| crystal | symmetry | system | experiment | method | remark | result |
|---|---|---|---|---|---|---|
| Mg9InSn2 | P4/mmm, tetragonal | Pb_In, substitution level 1/4 | - | r2SCAN+SOC | doubtful: it includes the strain energy of another functional's geometry | substitution energy 0.1 eV |
| MgCdSSe | Pmn21, orthorhombic | - | - | HSEsol | - | calculated smallest direct gap 2.283 eV |
| TaNbMo2 | P4/mmm | (110) surface, 6.8 Å film | - | LDA | - | density of states within about 0.2 eV of the Fermi level 1.188 states/eV per atom |
| TaNbCo2 | P21/m | (010) surface, 5.9 Å film | - | vdW-DF2 | doubtful: it includes the strain energy of another functional's geometry | surface energy 2.3 J/m2 |
| Y2O2Cl5 | Cmmm | - | - | PBEsol | - | density 2.827 g/cm³; mean distance to the nearest neighbour 2.434 Å; lattice constant a 8.264 Å; lattice constant b 13.52 Å; lattice constant c 4.071 Å; mean distance from Y to its 2 nearest neighbours 2.118 Å |
| LiVSe2 | R3m, rhombohedral | - | - | r2SCAN+rVV10 | - | mean electron effective mass 1.05 m_e |
| W2P3(100) | C2/m, monoclinic | film 10.4 angstroms in thickness | - | PET-OMAD-S (machine-learned potential) | - | surface energy 1.1 J/m2 |
| SnZnS2 | - | Cu_Zn in a sheet, substitution level 1/8 | - | HSE06 | doubtful | electron affinity 5.5 eV |
| Hf2ZrS3Se3 | P31m | - | - | rVV10 | - | mean electron effective mass 0.59 m_e |
| Sc6Au5Ga(010) | Cmmm, orthorhombic | film 21.4 angstroms in thickness | - | PBEsol | - | work function 3.8 eV |
| ordered MgS0.8Se0.2(100) | I4/mmm, tetragonal | film 3.7 angstroms in thickness | - | rSCAN | doubtful: it includes the strain energy of another functional's geometry | surface energy 0.7 J/m2 |
| KSnH | Ama2 | (100) surface, 9.3 Å film | - | r²SCAN | - | ionization energy 3.2 eV |
| As2Se3 | P-3m1, trigonal | 2D sheet, 3-layer | bulk As2Se3 (phase not stated): smallest direct gap 2.2 eV (single crystal, optical absorption and photoconduction) | HISS | - | calculated smallest direct gap 1.302 eV; hole mass (harmonic mean over directions) 0.407 m_e |
| MoPd7Rh | Fmm2, orthorhombic | - | - | r2SCAN-L | - | density of states within about 0.4 eV of the Fermi level 0.995 states/eV per atom |
| MgTi2C | R-3m, rhombohedral | - | - | HSE06 | - | density of states within about 0.2 eV of the Fermi level 0.394 states/eV per atom; mean Fermi velocity 3.708 10⁵ m/s |
| Ti2Ir2CoCuAl2 | P-4m2, tetragonal | - | - | r²SCAN | - | density of states within about 0.4 eV of the Fermi level 0.470 states/eV per atom; spin polarisation near the Fermi level 33.40 %; largest spin moment on one atom 1.455 μB |
| α-Ti | P63/mmc | Au substituting for Ti, 1 in 36 | - | r2SCAN+rVV10 | - | density of states within about 0.4 eV of the Fermi level 1.135 states/eV per atom |
| Tb2Mo3Si4 | P21/c, monoclinic | - | - | PBEsol | - | shortest distance between two atoms 2.503 Å |
| Au6In | P4/mmm, tetragonal | Cd_In, substitution level 1/4 | - | r2SCAN+SOC | doubtful: it includes the strain energy of another functional's geometry | substitution energy -0.1 eV |
| Pt3Ni | - | (100)-oriented film, thickness: approx. 8 Å | - | r²SCAN | - | calculated band gap 0.0 eV |
| Ti3VC2Sb2 | P3m1 | (11-20) surface, 8.0 Å film | - | LDA | - | work function 4.3 eV |
| TiNi3Si4 | Pm, monoclinic | Ni_Ti^0, 32-atom host supercell, chemical potentials taken from the elemental phases | - | r²SCAN | - | formation energy -0.2 eV |
| η2-AlCu | C2/m | Hg substituting for Al (next to 3 Al and 8 Cu), 20% Hg | - | mBEEF | - | density of states within about 0.4 eV of the Fermi level 0.231 states/eV per atom |
| LuCuAl(10-10) | P-62m, hexagonal | film 18.1 angstroms in thickness | - | r2SCAN+SOC | doubtful | density of states within about 0.2 eV of the Fermi level 0.505 states/eV per atom |
| GeSi8C | R3m | - | - | HSE12s | - | density of states within about 0.4 eV of the Fermi level 0.030 states/eV per atom |
| RhAu3Cu4(100) | C2/m, monoclinic | film 8.0 angstroms in thickness | - | r2SCAN+SOC | doubtful: it includes the strain energy of another functional's geometry | surface energy 1.6 J/m2 |
| TiCo | P4/mmm, tetragonal | - | TiCo (Pm-3m): band gap 0 eV (a metal, no gap) | PBEsol | - | calculated band gap 0.0 eV |
| Sc2Pd9Te | P4/mmm | P substituting for Te, 1 in 4 | - | r²SCAN | - | density of states within about 0.4 eV of the Fermi level 0.444 states/eV per atom |
| GaBNP | P3m1 | neutral B-on-Ga antisite, 36-atom cell | - | r²SCAN | - | mean outward shift of the defect site's first shell of neighbours -0.263 Å; largest shift of a host atom 0.265 Å |
| YRu2Ga2B | P4/mmm, tetragonal | Co_Ru, substitution level 1/8 | - | HSE06 | - | density of states within about 0.4 eV of the Fermi level 0.248 states/eV per atom |
| CoNi(10-11) | P-3m1, trigonal | film 4.1 angstroms in thickness | - | PBEsol+DMFT | - | largest lasting moment of a d shell in the paramagnet 1.168 μB; largest instantaneous moment of a d shell 1.743 μB; mass enhancement of the quasiparticles 3.029 |
| InGaAl2O6 | R3m, rhombohedral | Zn_Ga, substitution level 1/4 | - | r2SCAN+rVV10 | - | net spin moment of the cell 1 μB; largest spin moment on one atom 0.374 μB |